Calculated properties

r2SCAN-D4//ωB97X-D3(BJ) predicts that the As(SH)₂⁺ + SH + 2e⁻ channel in electron ionization of gas-phase As(SH)₃ (remark: not checked against measurements) has a thermochemical threshold energy at 0 K of 9.77 eV.
PBE0-D3(BJ)//ωB97X-D3(BJ) gives the gas-phase dissociative electron attachment e⁻ + Ni(CO)3(thf) → Ni(CO)2(thf)⁻ (as loosely held pieces) + CO (thf: tetrahydrofuran) (remark: not checked against measurements; the double hybrid and the other functionals disagree) a thermochemical threshold energy at 0 K of 0.84 eV.
PBE0-D3(BJ)//ωB97X-D3(BJ) predicts that the CClI + Br⁻ channel of DEA to gaseous CClBrI (remark: not checked against measurements) has a thermochemical threshold energy at 0 K of -0.68 eV.
PBE0-D3(BJ)//ωB97X-D3(BJ) gives the gas-phase ion-pair formation e⁻ + SnPhCl3 → SnPhCl2⁺ + Cl⁻ + e⁻ (remark: not checked against measurements) a thermochemical threshold energy at 0 K of 7.56 eV.
r2SCAN-D4//ωB97X-D3(BJ) predicts that dissociative ionization of gaseous SiF₃(SH) into SiF₂(SH) + F⁺ + 2 e⁻ by electron impact (remark: not checked against measurements) has a thermochemical threshold energy at 0 K of 24.21 eV.
CCSD(T)//ωB97X-D3(BJ) predicts that the gas-phase dissociative electron attachment e⁻ + SiH3(CH2SiMe3) → SiH3⁻ + CH2SiMe3 (remark: not checked against measurements) has a thermochemical threshold energy at 0 K of 2.37 eV.
ωB97M-V//ωB97X-D3(BJ) gives ion-pair production in the gas phase (e + HfOBr → HfBr⁺ + O⁻ + e) (remark: not checked against measurements; spin-contaminated) a thermochemical threshold energy at 0 K of 12.82 eV.
CCSD(T)//ωB97X-D3(BJ) predicts that the gas-phase dissociative electron attachment e⁻ + Co(CO)(NO)(OH2) → Co(NO)(OH2)⁻ (as loosely held pieces) + CO (remark: not checked against measurements; some of this molecule's thresholds have a large triples correction) has a thermochemical threshold energy at 0 K of 1.26 eV.